Calculated properties

formula  space group  case  theory  atomic volume [A^3/atom]
In₂GaAlP₄  Pm  -  PBEsol  22.6
SnGe₃O₈  Immm  +1.6% [010] uniaxial strain  rigid-ion Morse (force field)  10.1
TaNbMo₂  P2/m  +1.2% [100] uniaxial strain  PBEsol  16.4
SnGeSb₄Te₈  P2/m  -  rev-vdW-DF2  31.9
MnFe₂Ni₃  P2/m  (001) in-plane biaxial strain of +2%  PBE  11.9
HfZr2CN2  C2/m  +0.5% biaxial strain in the (001) plane  PET-OMat-S (machine-learned potential)  12.4
Sc2BiAlO6  P-6m2  -  PBEsol  12.8
Ba₂ZrTiO₆  Amm2  -  PBE  14.4
InC  P6₃/mmc  -  r²SCAN  16.3
half-Heusler lanthanum platinum bismuthide  -  -  PET-OMat-S (machine-learned potential)  28.2
ZrTi3O8  P-4m2  +1.5% uniaxial strain along [110]  rigid-ion Morse (force field)  12.3
ScY3O6  R3  -  SevenNet-l3i5 (machine-learned potential)  14.1
CdHgSSe  P3m1  -  Stillinger-Weber (force field)  26.4
MgZn₂O₃  Cm  +1.6% [100] uniaxial strain  PET-OMat-S (machine-learned potential)  12.4
Ga₄AlP₅  Imm2  -  PET-OMat-S (machine-learned potential)  20.9
TlGaPAs  Pmm2  -  PET-OMat-S (machine-learned potential)  26.1